Simulation summary

CsMgBi (P4/nmm); r2SCAN meta-GGA; energy of formation: -0.63 eV per atom
copper(I) dicyanamide (CuC2N3) (Cmcm), point defect Ge_N (next to 1 C), 1 out of 24; MS0; net spin moment of the cell: 1 μB; largest spin moment on one atom: 0.178 μB
tantalum(IV) sulfide (TaS2) (R-3m), point defect Pt_Ta, 1 out of 8; HSE06 hybrid DFT (remark: doubtful: it includes the strain energy of another functional's geometry); substitution energy: 3.19 eV
MgZn2S2Se (P3m1); r2SCAN+rVV10; calculated widest gap near the Fermi level: 2.368 eV; calculated gap between filled and empty levels: 2.368 eV
Ca2PtPd (Fm-3m), point defect Li_Pd, 1 out of 8; vdW-DF3-opt2; density of states within about 0.4 eV of the Fermi level: 0.291 states/eV per atom
Zn3Al (P4/mmm), point defect Cu_Zn (next to 4 Al and 8 Zn), 1 out of 24; r2SCAN meta-GGA; density of states within about 0.4 eV of the Fermi level: 0.278 states/eV per atom
Sr4PSbCl2 (P2/m); SCAN (remark: doubtful: it includes the strain energy of another functional's geometry); energy of formation: -1.83 eV per atom
tungsten digermanide (WGe2) (I4/mmm), point defect Zr_W, 1 out of 9; DFT (PBEsol); substitution energy: -1.38 eV
Rh2CoAl3(110) (P4/mmm), slab thickness = 8.3 Å; r2SCAN meta-GGA; net moment: 0.09 μB per atom
CdZn2Se2Te (P3m1), (11-20) surface, 6.3 Å film; DFT (PBEsol); surface energy: 0.35 J/m²
Ba3Cu2Si4 (C2/m); r2SCAN meta-GGA; density of states within about 0.2 eV of the Fermi level: 0.569 states/eV per atom
Ti3CrN4 (R-3m); HSE06 hybrid DFT; density of states within about 0.2 eV of the Fermi level: 0.241 states/eV per atom; spin polarisation near the Fermi level: -31.16 %; largest spin moment on one atom: 2.406 μB
Ni6In2BiSb (P-6m2), neutral point defect V_In, 30-atom host supercell; HSE06 hybrid DFT; density of states within about 0.4 eV of the Fermi level: 0.440 states/eV per atom
Au2Cu2SnSb(100) (I4mm), slab thickness = 8.3 Å; r2SCAN meta-GGA; calculated band gap: 0.00 eV
Au2In2SnBi (R3m), (11-20) surface, 9.3 Å film; HSEsol (remark: doubtful: it includes the strain energy of another functional's geometry); surface energy: 0.68 J/m²
InGaAsSb (P3m1); vdW-DF2; calculated band gap: 0.00 eV
Cs3IrH6(110) (Fm-3m), slab thickness = 9.5 Å; r2SCAN meta-GGA; ionization potential: 3.30 eV
LaAg4Sn (F-43m), neutral point defect Sn_Ag, 24-atom host supercell; OFR2; density of states within about 0.4 eV of the Fermi level: 0.493 states/eV per atom
Mg3Y3Pt2Cu (P31m), neutral point defect V_Y, 27-atom host supercell; DFT (PBEsol); density of states within about 0.4 eV of the Fermi level: 0.678 states/eV per atom
In4SbSe3 (I4/mmm); r2SCAN meta-GGA; lattice constant a: 5.934 Å; lattice constant c: 11.73 Å; density: 6.578 g/cm³; mean distance to the nearest neighbour: 2.918 Å; shortest distance between two atoms: 2.883 Å
CaPdAuGa2(100) (P4/nmm), slab thickness = 8.4 Å; r2SCAN meta-GGA; surface energy: 1.06 J/m²
TiRh3 (P63/mmc), (10-11) surface, 9.5 Å film; TASK; work function: 3.87 eV
HfTaAg(101) (P4/nmm), slab thickness = 12.8 Å; r2SCAN+D3(BJ); work function: 4.00 eV
Zr2IrZn(010) (P2_1/m), slab thickness = 6.5 Å; SG4; density of states within about 0.2 eV of the Fermi level: 0.784 states/eV per atom